Calculated properties

compound & space group & theory & result \\
\hline
orthorhombic Cs$_{5}$Rb$_{2}$OCl & Cmc2$_{1}$ & r2SCAN+rVV10 & electron occupation of the 5p subshell per cesium atom 5.9; cesium 5p band centre (filled states only, Fermi level at zero) -10.61 eV; electron occupation of the 4p subshell per rubidium atom 6.0; rubidium 4p band centre (filled states only, Fermi level at zero) -13.69 eV; electron occupation of the 2p subshell per oxygen atom 5.4; oxygen 2p band centre (filled states only, Fermi level at zero) -1.84 eV \\
rhombohedral LaYTe$_{2}$ & R3m & r2SCAN+rVV10 & electron occupation of the 5d subshell per lanthanum atom 2.3; lanthanum 5d band centre (filled states only, Fermi level at zero) -2.67 eV; electron occupation of the 4f subshell per lanthanum atom 0.1; lanthanum 4f band centre (filled states only, Fermi level at zero) -2.48 eV; electron occupation of the 4d subshell per yttrium atom 2.1; electron occupation of the 5s subshell per tellurium atom 1.6 \\
orthorhombic Sr$_{3}$PtGa$_{2}$ & Pnma & DFT-r2SCAN & electron occupation of the 5d subshell per platinum atom 9.2; platinum 5d band centre (filled states only, Fermi level at zero) -3.29 eV; electron occupation of the 4s subshell per gallium atom 1.6; gallium 4s band centre (filled states only, Fermi level at zero) -5.99 eV; electron occupation of the 4p subshell per gallium atom 2.9; gallium 4p band centre (filled states only, Fermi level at zero) -1.52 eV \\
monoclinic Ba$_{2}$ZnGaN & P2$_{1}$/m & r2SCAN+rVV10 & electron occupation of the 5p subshell per barium atom 5.9; barium 5p band centre (filled states only, Fermi level at zero) -13.16 eV; electron occupation of the 3d subshell per zinc atom 9.9; zinc 3d band centre (filled states only, Fermi level at zero) -7.06 eV; electron occupation of the 4s subshell per gallium atom 1.7; gallium 4s band centre (filled states only, Fermi level at zero) -5.59 eV \\
tetragonal Ca$_{2}$AgGe & P4/mmm & DFT-r2SCAN & electron occupation of the 4d subshell per silver atom 9.9; silver 4d band centre (filled states only, Fermi level at zero) -4.87 eV; electron occupation of the 4s subshell per germanium atom 1.8; germanium 4s band centre (filled states only, Fermi level at zero) -7.92 eV; electron occupation of the 4p subshell per germanium atom 3.9; germanium 4p band centre (filled states only, Fermi level at zero) -1.58 eV \\
monoclinic Ca$_{5}$P$_{2}$ & C2/c & r2SCAN+rVV10 & electron occupation of the 3p subshell per phosphorus atom 4.9; phosphorus 3p band centre (filled states only, Fermi level at zero) -2.97 eV \\
Li2FeTeO6 & P1 & r2SCAN+U & electron occupation of the 3d subshell per iron atom 5.6; occupied Fe 3d band center relative to the valence band maximum -5.52 eV; electron occupation of the 5s subshell per tellurium atom 0.7; occupied Te 5s band center relative to the valence band maximum -9.56 eV; electron occupation of the 5p subshell per tellurium atom 1.2; occupied Te 5p band center relative to the valence band maximum -5.42 eV \\
monoclinic Ge$_{2}$VO$_{6}$ & C2/c & r2SCAN+U & electron occupation of the 4s subshell per germanium atom 0.5; occupied Ge 4s band center relative to the valence band maximum -8.78 eV; electron occupation of the 4p subshell per germanium atom 0.9; occupied Ge 4p band center relative to the valence band maximum -5.58 eV; electron occupation of the 3d subshell per vanadium atom 2.9; occupied V 3d band center relative to the valence band maximum -3.64 eV \\
tetragonal Zr$_{5}$Mn$_{4}$Fe & P4/mmm & DFT-r2SCAN & electron occupation of the 4d subshell per zirconium atom 3.3; zirconium 4d band centre (filled states only, Fermi level at zero) -1.91 eV; electron occupation of the 3d subshell per manganese atom 5.6; manganese 3d band centre (filled states only, Fermi level at zero) -2.85 eV; electron occupation of the 3d subshell per iron atom 6.9; iron 3d band centre (filled states only, Fermi level at zero) -1.74 eV \\
tetragonal NaAgGa$_{2}$S$_{4}$ & I-4 & DFT-r2SCAN & electron occupation of the 4d subshell per silver atom 9.9; occupied Ag 4d band center relative to the valence band maximum -2.53 eV; electron occupation of the 4s subshell per gallium atom 0.9; occupied Ga 4s band center relative to the valence band maximum -7.67 eV; electron occupation of the 4p subshell per gallium atom 1.7; electron occupation of the 3p subshell per sulfur atom 4.8 \\
monoclinic K$_{2}$HgNp$_{3}$O$_{12}$ & C2/m & DFT-r2SCAN & electron occupation of the 5f subshell per neptunium atom 3.6; occupied Np 5f band center relative to the valence band maximum -2.33 eV; electron occupation of the 2p subshell per oxygen atom 4.5; occupied O 2p band center relative to the valence band maximum -2.68 eV \\
triclinic Na$_{3}$Ag$_{2}$HP$_{4}$O$_{14}$ & P-1 & DFT-r2SCAN & electron occupation of the 4d subshell per silver atom 9.4; occupied Ag 4d band center relative to the valence band maximum -2.75 eV; electron occupation of the 1s subshell per hydrogen atom 0.4; occupied H 1s band center relative to the valence band maximum -8.02 eV; electron occupation of the 3p subshell per phosphorus atom 1.1; occupied P 3p band center relative to the valence band maximum -5.63 eV \\
monoclinic Na$_{2}$InPuTe$_{4}$ & P2/m & r2SCAN+rVV10 & electron occupation of the 5s subshell per tellurium atom 1.7; tellurium 5s band centre (filled states only, Fermi level at zero) -10.72 eV; electron occupation of the 5p subshell per tellurium atom 4.6; tellurium 5p band centre (filled states only, Fermi level at zero) -2.17 eV \\
monoclinic Y$_{6}$N$_{5}$ & C2/m & DFT-r2SCAN & electron occupation of the 4d subshell per yttrium atom 1.6; yttrium 4d band centre (filled states only, Fermi level at zero) -3.01 eV; electron occupation of the 2p subshell per nitrogen atom 4.2; nitrogen 2p band centre (filled states only, Fermi level at zero) -3.40 eV \\
orthorhombic W$_{2}$OsB$_{2}$ & Pnnm & DFT-r2SCAN & electron occupation of the 5d subshell per tungsten atom 4.9; tungsten 5d band centre (filled states only, Fermi level at zero) -4.18 eV; electron occupation of the 5d subshell per osmium atom 6.9; osmium 5d band centre (filled states only, Fermi level at zero) -4.10 eV; electron occupation of the 2p subshell per boron atom 2.6; boron 2p band centre (filled states only, Fermi level at zero) -6.03 eV \\
EuZnSi & P63/mmc & DFT-r2SCAN & electron occupation of the 3p subshell per silicon atom 3.5; silicon 3p band centre (filled states only, Fermi level at zero) -2.13 eV \\